{"compound": "Mo(110) surface with a 1/2 ML (2×1) oxygen overlayer in threefold sites", "system": "surface Mo atom (bonded to O and 10 Mo, and to F of the adsorbate; 1.2 Å below the adsorbate-free surface's top heavy atom; one of 3 alike) beside reacted ClF3 (split into Cl (on Mo) and 3 × F (on Mo)), at a coverage of 0.89/nm²", "method": "r2SCAN+rVV10", "remark": "other products may be lower", "length of the Mo–O bond [Å]": 2.05, "minimum bond distance r_min(Mo–Mo) [Å]": 2.50, "largest bonded Mo–Mo distance [Å]": 3.26, "bond length between surface Mo and adsorbate F [Å]": 2.21}